Simulation summary

According to PBEsol, Y3PbC (Pm-3m) (r2SCAN-relaxed structure) has a mean Fermi velocity of 4.43 ×10⁵ m/s.
According to PBEsol, P42/nmc tetragonal ZrO2 containing 12.5% aluminum and 6.25% molybdenum on the metal sites (no applied stress, one SQS realization with cell contents Zr26Al4Mo2O64) (remark: not checked against measurements; the tetragonal cell is distorted, and is tetragonal only on average) has a mean optical permittivity of 5.47.
At the DD-PBE0 level, interstitial H in amorphous InGaZnO4 of low density (5.53 g/cm³) (168-atom sample no. 7, Fermi level at the conduction band minimum, against ½H2) (remark: a learned potential made the glass; not checked against measurements; includes a lasting rearrangement of the glass) shows a formation energy at the most stable site (charge -1, as a hydroxyl beside two trapped electrons) of -0.91 eV.
According to PBE0-D3(BJ)/SMD//B3LYP-D4 with 12 explicit outer waters, the aqueous half-reaction [MnCl4(H2O)2]⁻ + e⁻ ⇌ [MnCl4]²⁻ + 2 H2O (remark: the method's mean absolute error on like measurements is 0.19 V) has a standard reduction potential vs SHE of 1.44 V.
At the r2SCAN+rVV10 level, a C atom (bonded to 3 H and N; one of 2 alike) of intact adsorbed HNMe2 on bare Mo(110) slab (surface coverage 0.89 nm⁻²) shows a shortest bond length C-H of 1.09 Å, a longest bond length C-H of 1.10 Å, a bond length C-N of 1.48 Å and a height above the adsorbate-free surface's top heavy atom of 3.2 Å.
According to B2GP-PLYP-D3(BJ)//ωB97X-D3(BJ), the gas-phase electron-impact dissociative ionization e + AlF3(CO) → AlF3⁺ + CO + 2e (remark: not checked against measurements) has a thermochemical threshold energy at 0 K of 15.00 eV.
According to PBEsol, ZnO (P63mc) (wurtzite structure, in tension along [10-10], other stresses relaxed) (remark: the same calculation in r2SCAN missed its lab check) has an ideal tensile strength (first peak of the true stress) of 18.4 GPa.
At the r2SCAN level, Cr on the Si site (Cr_Si) in α-quartz silica shows a distance from the Cr atom to its nearest neighbour, O (charge +2) of 1.64 Å, a displacement of the Cr atom from the lattice site (charge +2) of 0.00 Å, a distance from the Cr atom to its nearest neighbour, O (charge -1) of 1.85 Å, a displacement of the Cr atom from the lattice site (charge -1) of 0.21 Å, a distance from the Cr atom to its nearest neighbour, O (charge -2) of 1.97 Å and a displacement of the Cr atom from the lattice site (charge -2) of 0.18 Å.
At the ωB97M-V/C-PCM//B3LYP-D4 level, the aqueous cleavage of the Ti-O bond of Ti(OH)3-OSi(OH)3 (a cluster model of a silicate of Ti) by water (hydrolysis in pure water, 3 additional explicit water molecules) (remark: this method missed its lab check; the metal has fewer neighbors than in many solids, so may react far more easily than its film; the metal may hold too few waters; ωB97M-V's barriers on metals are below measured ones; forms with a further bridge, which can be much lower, were left out) shows a Gibbs energy barrier at 25 °C (largest rise from the reactants or any minimum reached first) of 33.7 kJ/mol and a log10 of the Eyring rate per bond in s⁻¹ (25 °C, in pure water) of 6.9.
At the r2SCAN level, H on the O site (H_O) in zircon (ZrSiO4) shows a distance from the H atom to its nearest neighbour, Zr (charge -1) of 1.94 Å and a displacement of the H atom from the lattice site (charge -1) of 1.07 Å.
At the r2SCAN-D4//ωB97X-D3(BJ) level, gaseous ZnEt(tBu) (name: (tert-butyl)(ethyl)zinc) (remark: this method's mean absolute error is over its lab check's limit) shows a vertical ionization energy of 7.78 eV.
At the PBEsol (partly with r2SCAN force constants) + T-matrix and Boltzmann transport level, La on the Al site (La_Al) in α-alumina (neutral, La relaxed off-center, defect concentration 1 × 10²⁰ cm⁻³) (remark: the same calculation in r2SCAN missed its lab check) shows a mean phonon-defect scattering rate (2 THz) of 3.2 ns⁻¹, a mean phonon-defect scattering rate (3 THz) of 73 ns⁻¹, a mean phonon-defect scattering rate (4 THz) of 350 ns⁻¹, a mean phonon-defect scattering rate (6 THz) of 120 ns⁻¹, a mean phonon-defect scattering rate (8 THz) of 150 ns⁻¹ and a mean phonon-defect scattering rate (12 THz) of 220 ns⁻¹.
At the r2SCAN on HSE06 geometries level, substitutional Y (Y_Si) in c-silicon (charge 0, spin 1/2, about C1 symmetry, nucleus: Si with 4 Si at 2.36 to 2.37 Å, 3.07 Å from the atom with the most spin, mean of 2 alike) (remark: sensitive to the k-mesh; the isotropic part lacks core polarization) shows an isotropic ²⁹Si hyperfine coupling a of -31.5 MHz and an axial ²⁹Si hyperfine coupling b (A∥ = a + 2b) of -1.57 MHz.
According to transition-state theory on r2SCAN+rVV10, the reaction MoO2Cl2 → MoO2Cl2* (between the inhibitors) at a full inhibitor layer of pyridine (bound by pyridine → C5H4N* + ½ H2; 4.7 per nm²) on W(110) (clean surface) (A = 1.48 nm², P = 10 Pa) (remark: not checked against measurements; from a constrained structure, not a true saddle; the adsorbed precursor is ionized, so this holds only at about one per cell; the inhibitors move aside, over an unknown barrier; the product can fall back, so it assumes a further step that takes 1 s; the top may be a constrained point on the way into the layer; with estimated vibrations) has a log10 of the net rate per site in s⁻¹, ignoring competing reactions (250 °C) of 3.7, a log10 of the net rate per site in s⁻¹, ignoring competing reactions (400 °C) of -0.2 and a log10 of the net rate per site in s⁻¹, ignoring competing reactions (550 °C) of -2.7.
At the scalar-relativistic PBE0 level, an isolated pair of neutral K and Zr atoms (lowest electronic state found, relative to the separate atoms) (remark: not checked against measurements) shows an interaction energy (2 Å apart) of 2.826 eV, an interaction energy (2.2 Å apart) of 1.251 eV, an interaction energy (2.4 Å apart) of 0.461 eV, an interaction energy (2.6 Å apart) of -0.023 eV and an interaction energy (2.8 Å apart) of -0.343 eV.
According to TASK on r2SCAN+rVV10 geometries, an orthorhombic (Pca2_1) HfO2(001) ferroelectric capacitor with N-terminated TaN(111) electrodes at zero bias (thickness: 8 cation planes, electrodes: TaN (B1) strained to the film, model: abrupt single-domain, P reference: cubic fluorite) (remark: the same calculation in HSE06 missed its lab check; an electrode reconstructed) has an electron barrier (interface that the polarization points away from) of 2.10 eV, an electron barrier (interface that the polarization points toward) of 3.81 eV, a hole barrier (interface that the polarization points away from) of 3.85 eV and a hole barrier (interface that the polarization points toward) of 2.14 eV.
According to HISS, a terminal O with a dangling bond, attached to one Si, near the interface of SiO2 on Si(001) in model 2 (3.4 Å into the amorphous SiO2 from interface 2, total charge 0, reaction: O-H → bare O + H in a nearby bond) (remark: one path at one site in one model; an end point may not be fully relaxed; the path dips below its end; not checked against measurements) has a reverse barrier of 0.51 eV and a reaction energy (final less initial state) of 3.39 eV.
At the RPBE//rev-vdW-DF2 level, the reaction Ni(tmeda)* → Ni* + tmeda* on Si-terminated NiSi2(111) (tmeda: tetramethylethylenediamine) (remark: this method puts whole depositions too far uphill) shows a reaction energy (each species adsorbed separately) of 0.23 eV.
According to PBE0-D3(BJ), gaseous TiBr has an energy of the broken-symmetry doublet relative to the quartet of 54.7 kJ/mol.
At the rev-vdW-DF2 level, the reaction Al(acac)(CH3)* → Al(acac)* + CH3* on Co(0001) (acac: acetylacetonate) (remark: this method missed its lab check) shows an activation barrier from the adsorbed reactant of 0.97 eV.
At the LDA level, the perovskite modification of KTaO3 (coherent (001) layer, biaxial misfit strain um = +2%, Amm2 phase, pseudo-cubic axes ordered a ≤ b) (remark: the same calculation in PBEsol on the r2SCAN+rVV10 structure missed its lab check) shows an optical permittivity along a of 5.14, an optical permittivity along b of 5.14 and an optical permittivity along c of 5.34.
According to LAK + Boltzmann transport with a constant mean free path, Li2AuSn (F-43m) (r2SCAN-relaxed structure) (remark: the same calculation in r2SCAN missed its lab check) has an apparent carrier density from the size of the mean Hall coefficient at 295 K of 2.69 ×10²² cm⁻³ and a Hall mobility at 295 K per nm of mean free path of 1.94 cm²/(V s).
At the HSE06 on r2SCAN geometries level, an O atom (neighbours Zn at 1.81 Å (which has 3 O), Zn at 1.97 Å (4 O), In at 2.08 Å (4 O); 3.97 Å from the defect) at an O vacancy holding one H (charge 0; as H on metal; the missing O was bonded to 3 In and 1 Zn; nearest metals Zn at 1.9 Å, In at 2.2 Å, In at 2.8 Å, In at 3.4 Å and Zn at 3.8 Å) in amorphous In-Ga-Zn oxide (In:Ga:Zn = 1:1:2) (remark: a learned potential made the glass; this form is never the stable one in HSE06) shows a net s spin on the atom (in its PAW sphere) of 0.007 electrons and a net p spin on the atom (in its PAW sphere) of 0.111 electrons.
According to PBEsol on r2SCAN+rVV10 geometries, a (001) superlattice of rutile TiO2 and GeO2 (2 and 1 cation planes in turn, stress-free, space group P21/c, the ideal rutile cell's axes a ≤ b) (remark: not checked against measurements) has a mean Born effective charge of Ti along a of 5.92 e, a mean Born effective charge of Ti along b of 5.94 e, a mean Born effective charge of Ti along c of 7.08 e, a mean Born effective charge of Ge along a of 4.76 e, a mean Born effective charge of Ge along b of 4.77 e and a mean Born effective charge of Ge along c of 5.13 e.
At the transition-state theory on ωB97M-V//r2SCAN+rVV10 level, the reaction O-H* + Ru(tmm)(CO)3 → O-Ru(CO)3(tmm·H)* (Ru(tmm)(CO)3 = tricarbonyl(trimethylenemethane)ruthenium) at a full inhibitor layer of aniline (bound by aniline + OH* → C6H6N* + H2O; 4.2 per nm²), less one molecule per cell, on amorphous HfO2 with 6.7 OH per nm² (1.19 nm² cell, gas at 10 Pa) (remark: not checked against measurements; one patch of a glass that a learned potential made; with estimated vibrations) shows a log10 of the rate constant of the reaction from the adsorbed state in s⁻¹ (250 °C) of -17.8.
At the RPBE//rev-vdW-DF2 level, SiH2I2 on δ-Ni2Si(100), Ni-terminated, in the b < a < c axis setting (remark: the same calculation in rev-vdW-DF2 missed its lab check; an adsorbate has partly split; some starts fell apart, so it may be short-lived) shows an adsorption energy (negative if bound) of -1.35 eV and a formation energy (against HI(g), SiH4(g) and H2(g)) of -2.57 eV.
At the LC-ωPBE-D3(BJ)/SMD//B3LYP-D4 level, oxidative attack of ClO⁻ on the Ge–H bond of the germanium model cluster GeH(GeH3)2-H in water (3 additional explicit water molecules, 1 M etchant, single-step oxidation) (remark: this method missed its lab check) shows a Gibbs energy of the reactant complex relative to the separated reactants (25 °C) of 30.7 kJ/mol, a Gibbs energy of the transition state relative to the separated reactants (Ge-O forms, H-O forms, Ge-H breaks and O-Cl breaks, 25 °C) of 152.3 kJ/mol and a Gibbs energy of the product complex relative to the separated reactants (25 °C) of -312.0 kJ/mol.
According to HSE06, Ge on the As site (Ge_As) in CuAu-I Ga0.5Al0.5As (chemically ordered alloy) (remark: may be too deep; not checked against measurements) has a transition level above valence band (0/-1) of 0.26 eV and a transition level below conduction band (0/-1) of 1.58 eV.
At the r2SCAN+rVV10 level, Cu_2 cluster on the clean InP(110) surface (lowest-energy structure lying parallel to the surface) shows a shortest Cu-Cu distance within the cluster of 2.33 Å, a shortest distance to a surface P atom of 2.21 Å, a net Bader charge on the cluster of 0.20 e, a net Hirshfeld spin moment on the cluster of 0.0 μB and an adhesion energy against the free cluster frozen in this shape (positive if bound) of 4.23 eV.
According to HSE06, Ni on the Ga site (Ni_Ga) in wurtzite gallium nitride (P63mc) (total magnetic moment 3 μB for q = 0 and 2 μB for q = -1) (remark: such barriers missed their lab check, and real ones can be far lower) has a Marcus capture barrier (electron capture at charge 0) of 0.47 eV, a classical capture barrier from the configuration-coordinate curves (hole capture at charge -1) of 0.66 eV and a Marcus capture barrier (hole capture at charge -1) of 0.57 eV.
According to ωB97X-D3(BJ), the post-reaction complex of the ligand exchange MoO2I2 + Si2H6 → MoH(O)2I + SiH3SiH2I in the gas phase (in the singlet electronic state) has an entropy at 298 K and 1 bar relative to the separated reactants of -149.4 J/(mol K) and a total Hirshfeld charge on the first reactant's atoms of -0.06 e.
According to PBEsol, the Σ9 (771)/(-5-57) asymmetric tilt CSL boundary about the [1-10] axis in fcc Cu (remark: not checked against measurements; a lower structure may exist; may depend on the cell's size) has a work of separation of 2.89 J/m².